According to DFT (PBEsol), Sn2AlZn3Y3La3 (Imm2) has an electronic density of states near the Fermi level (within about 0.4 eV) of 0.654 states/eV per atom.